First-principles data

Formula & Case & Method & Remark & log10 of the uptake rate ratio of Cu(111) to SiOCH at 150 °C & log10 of the uptake rate ratio of Cu(111) to SiOCH at 250 °C & log10 of the uptake rate ratio of Cu(111) to SiOCH at 350 °C \\
\hline
bare Cu(111) versus methylated amorphous SiO₂ (SiOCH model) with 2.8 Si-CH₃ per nm² and 1.4 OH per nm² & initial uptake of bis(N,N'-diisopropylacetamidinato)cobalt with no inhibitor, precursor pressure of 10 Pa & transition-state theory on rev-vdW-DF2//r²SCAN+rVV10 (no better than guessing on published processes) & this method missed its lab check on sticking probabilities; first steps on ideal surfaces, not a film's selectivity; one patch of a glass that a learned potential made; the slab may have a lower form; this approach missed its lab check on selectivity; uptake on Cu(111) may be too high & -0.1 & -0.4 & -0.5 \\